Calculated properties

N3S3F3 in R-3; HSE06 hybrid DFT; calculated electronic band gap 5.46 eV
PtAgPS2 in Cmc21; r2SCAN meta-GGA; 11 component of the elastic stiffness tensor in Voigt notation 163 GPa; 12 component of the elastic stiffness tensor in Voigt notation 91.4 GPa; 13 component of the elastic stiffness tensor in Voigt notation 55.4 GPa; 22 component of the elastic stiffness tensor in Voigt notation 164 GPa; 23 component of the elastic stiffness tensor in Voigt notation 70.8 GPa; 33 component of the elastic stiffness tensor in Voigt notation 227 GPa
Ir3SrGe7 in R-3c; r2SCAN meta-GGA; enthalpy of formation -0.40 eV per atom
C19H15F3N2 in P-1; r2SCAN+rVV10; volume per atom 9.7 Å^3/atom
TlCaRhF6 in Imma; r2SCAN meta-GGA; E_hull 65 meV/atom; cohesive energy per atom 4.27 eV per atom; mass per unit volume 4.73 g/cm³; SOC-corrected formation energy -2.595 eV per atom
Cs2LiCdBr5 in Cmc21; r2SCAN + SOC; E_g (r2SCAN+SOC) 3.37 eV
UTlKCl6 in P-31c; HSE06 hybrid DFT; calculated electronic band gap 3.18 eV
CoBe5 in F-43m; r2SCAN meta-GGA; bulk modulus K 154 GPa
IrNiGe2 in Pmn21; r2SCAN meta-GGA; 11 component of the elastic stiffness tensor in Voigt notation 249 GPa; 12 component of the elastic stiffness tensor in Voigt notation 139 GPa; 13 component of the elastic stiffness tensor in Voigt notation 110 GPa; 22 component of the elastic stiffness tensor in Voigt notation 317 GPa; 23 component of the elastic stiffness tensor in Voigt notation 134 GPa; 33 component of the elastic stiffness tensor in Voigt notation 224 GPa
Ga4Zn2Ca3 in C2/m; r2SCAN meta-GGA; volume per atom 21.5 Å^3/atom
RhLaP in P213; r2SCAN meta-GGA; volume-specific absorption cross-section σ_abs/V of a small sphere in H₂O (400–700 nm) 15 μm²/μm³; volume-specific absorption cross-section σ_abs/V of a small sphere in H₂O (700–1350 nm) 4.3 μm²/μm³
SrZnBe2F8 in C2/m; r2SCAN meta-GGA; nearest-neighbour Be–F distance 1.52 angstrom; nearest-neighbour Zn–F distance 1.94 angstrom; nearest-neighbour Sr–F distance 2.48 angstrom